Simulation summary

Formula & Symmetry & Case & measured & Method & Result \\
\hline
zinc-blende CdSe & F$\bar{4}$3m & uniaxially strained by +1.5% along [111] & unstrained CdSe (zincblende, F-43m): band gap = 1.67 eV & rMGGAC & calculated direct band gap 1.783 eV \\
YRbSTe & R3m & at the lattice parameters of CsYSTe & - & HISS & calculated direct band gap 2.784 eV \\
ScLaS$_{3}$ & Cmcm & at the lattice parameters of LaYS$_{3}$ & - & rev-vdW-DF2 & calculated direct band gap 1.023 eV \\
Sc$_{2}$O$_{2}$S & P$\bar{3}$m1 & uniaxially strained by -4.5% along [0001] & - & DSH & calculated direct band gap 4.519 eV \\
Al4PAs3 & R3m & - & - & HSE & calculated direct band gap 2.924 eV \\
Sn3S4Se2 & C2/m & -3% uniaxial strain along [010] & - & HSE06+D3(BJ) & calculated direct band gap 1.875 eV; strain energy per atom 8.553 meV atom⁻¹; stress along the uniaxial loading direction (positive for tension) -4.110 GPa \\
CdMgRb$_{2}$F$_{6}$ & Fm$\bar{3}$m & +2.25% equibiaxial strain in (001), other strain components zero & - & optB88-vdW & calculated direct band gap 5.040 eV \\
Ga2Al3Sb5 & I-4m2 & - & - & HSE & calculated direct band gap 1.487 eV \\